First-principles data

TiTaSb (space group No. 139) | PET-MAD-S 1.6 (machine-learned potential) | elastic constant C11: 119.8 GPa | elastic constant C12: 121.8 GPa | elastic constant C13: 84.00 GPa | elastic constant C33: 229.3 GPa | elastic constant C44: 41.30 GPa
Hf2CuZn6 (space group No. 164), neutral missing Zn atom, 27-atom cell, μ_i = μ_i(pure element) | DFT-r2SCAN | defect formation enthalpy ΔH_f: 1.05 eV
(001) Pd4Ni surface (space group No. 139), film 9.3 angstroms in thickness | DFT-PBEsol | degree of spin polarisation around E_F: -38.51 %
SrBiNO5 (space group No. 1), neutral missing O atom (site 6 of 6), 32-atom cell, μ_i = μ_i(pure element) | DFT-HSE06 | defect formation enthalpy ΔH_f: 1.25 eV